Calculated properties

When CaZnGa (P63/mmc, No. 194) (pressurized to 0.5 GPa) is calculated with r²SCAN, the density of states N(E) averaged over approximately E_F ± 0.2 eV is 0.402 states/eV per atom.
When Mo3AlGa2Sb3 (Fmm2, No. 42) (-1.6% equibiaxial strain in (100)) is calculated with r²SCAN, the density of states N(E) averaged over approximately E_F ± 0.2 eV is 0.098 states/eV per atom, the strain-induced change in total energy is 10.83 meV per atom and the mean in-plane stress σ_∥ (positive = tensile) is -6.598 GPa.
When SrLaPd2As2 (P-3m1) is calculated with vdW-DF3-opt2, the density of states N(E) averaged over approximately E_F ± 0.2 eV is 0.286 states/eV per atom.
We ran GGA-PBEsol on HfTi3C2 (Pm, No. 6) and found that its density of states N(E) averaged over approximately E_F ± 0.2 eV is 0.603 states/eV per atom, its G_H is 80.10 GPa, its VRH Young's modulus is 202.3 GPa, its polarization-averaged intraband plasma energy is 3.317 eV, its (ρλ)_avg over directions is 14.54 10⁻¹⁶ Ω m² and its Poisson's ratio ν_H in the Hill approximation is 0.263.
When Sc2ZrPdCu2Al3 (Amm2) is calculated with r²SCAN, the density of states N(E) averaged over approximately E_F ± 0.2 eV is 0.640 states/eV per atom.
We ran HSE on WAl2 (Cmcm) (at 1.5 GPa) and found that its density of states N(E) averaged over approximately E_F ± 0.2 eV is 0.165 states/eV per atom.
We ran HSE12s on Ti2FeIr2PdAl2 (P-4m2, No. 115) (-1% equibiaxial strain in (001)) and found that its density of states N(E) averaged over approximately E_F ± 0.2 eV is 0.328 states/eV per atom, its spin polarization near the Fermi level is 16.08 % and its maximum spin magnetic moment on a single atom is 2.975 μB.
We ran DFT-LDA on A15 Ta3Au (+1% equibiaxial strain in (001)) and found that its density of states N(E) averaged over approximately E_F ± 0.2 eV is 1.456 states/eV per atom, its strain-induced change in total energy is 4.480 meV per atom and its mean in-plane stress σ_∥ (positive = tensile) is 4.632 GPa.
We ran HSE on La2CoSn (R3m) and found that its density of states N(E) averaged over approximately E_F ± 0.2 eV is 0.849 states/eV per atom and its average v_F is 2.269 10⁵ m/s.
When Ag5Sn (C2, No. 5) (-3% equibiaxial strain in (100)) is calculated with r²SCAN, the density of states N(E) averaged over approximately E_F ± 0.2 eV is 0.258 states/eV per atom and the mean in-plane stress σ_∥ (positive = tensile) is -3.590 GPa.
We ran HSE on InAsO2 (R-3m, No. 166) and found that its density of states N(E) averaged over approximately E_F ± 0.2 eV is 0.120 states/eV per atom, its G_H is 58.71 GPa, its VRH Young's modulus is 154.6 GPa, its elastic stiffness constant C11 is 206.8 GPa, its elastic stiffness constant C12 is 89.59 GPa and its elastic stiffness constant C13 is 87.53 GPa.
When Au2SiSb (R-3m) (on the lattice of Au2GeSb) is calculated with MS-B86bl, the density of states N(E) averaged over approximately E_F ± 0.2 eV is 0.410 states/eV per atom and the average v_F is 10.49 10⁵ m/s.
We ran OFR2 on AlGeS2 (R-3m, No. 166) and found that its density of states N(E) averaged over approximately E_F ± 0.2 eV is 0.205 states/eV per atom and its average v_F is 7.167 10⁵ m/s.
When LaCu2Ga3 (P6/mmm) (+1.6% biaxial strain in the (10-10) plane) is calculated with GGA-PBEsol, the density of states N(E) averaged over approximately E_F ± 0.2 eV is 0.306 states/eV per atom, the strain-induced change in total energy is 4.722 meV per atom and the mean in-plane stress σ_∥ (positive = tensile) is 2.757 GPa.
We ran HISS+SOC on Ta3In (P4/mmm, No. 123) (-1.2% equibiaxial strain in (100)) and found that its density of states N(E) averaged over approximately E_F ± 0.2 eV is 0.470 states/eV per atom, its average v_F is 4.072 10⁵ m/s, its strain-induced change in total energy is 3.982 meV per atom and its mean in-plane stress σ_∥ (positive = tensile) is -2.948 GPa.
When MgY3C (Pm-3m, No. 221) (under uniaxial strain of +3% in the [110] direction, other dimensions fixed) is calculated with HSE, the density of states N(E) averaged over approximately E_F ± 0.2 eV is 0.905 states/eV per atom, the strain-induced change in total energy is 9.100 meV per atom and the uniaxial tensile stress (negative in compression) is 3.808 GPa.